Calculations on the Ru(0001)/w-Al0.67Sc0.33N(0001)/Ru(0001) junction in short circuit (8 cation planes thick, ordered alloy with zigzag chains of the rarer cation, hcp Ru strained to fit the film, abrupt single-domain model, polarized from bottom to top, with one N moved from the film's outermost layer into the electrode at the top interface, one per 83 Å², neutral cell) with LDA on r2SCAN+rVV10 geometries (remark: not checked against measurements) yield a film-to-electrode N transfer energy ΔE of 2.63 eV. With r2SCAN+rVV10, we obtain for a hexagonal wurtzite Al0.67Sc0.33N(0001) slab between the Rh-terminated (001) surfaces of two RhAl electrodes shorted together (8 cation planes thick, ordered alloy with zigzag chains of the rarer cation, CsCl-type RhAl strained to fit the film, abrupt single-domain model, polarized from bottom to top, with one N moved from the film's outermost layer into the electrode at the bottom interface, one per 83 Å², neutral cell) (remark: not checked against measurements; the electrode is strained by up to 5.3%) a film-to-electrode N transfer energy ΔE of 3.79 eV, an electrons transferred from defect to bottom-electrode atoms (Bader) of -0.54, a net electrons gained by the top electrode's host atoms from the defect (QTAIM) of -0.05, a Q_Bader (moved N) of -1.94 e and a depth of the relocated N measured from the electrode's first metal plane into the electrode of 1.37 Å. Calculations on a w-Al0.67Sc0.33N(0001) capacitor (Rh(111) electrodes, shorted, V = 0) (8 cation planes thick, ordered alloy with zigzag chains of the rarer cation, fcc Rh strained to fit the film, abrupt single-domain model, polarized from bottom to top, with one N moved from the film's outermost layer into the electrode at the bottom interface, one per 83 Å², neutral cell) with LDA on r2SCAN+rVV10 geometries (remark: not checked against measurements) yield a film-to-electrode N transfer energy ΔE of 2.18 eV. Calculations on a shorted capacitor of wurtzite Al0.67Sc0.33N (0001) between Pt(111) electrodes (8 cation planes thick, ordered alloy with zigzag chains of the rarer cation, fcc Pt strained to fit the film, abrupt single-domain model, polarized from bottom to top, with one N moved from the film's outermost layer into the electrode at the top interface, one per 55 Å², neutral cell) with LDA on r2SCAN+rVV10 geometries (remark: not checked against measurements) yield a film-to-electrode N transfer energy ΔE of 2.66 eV.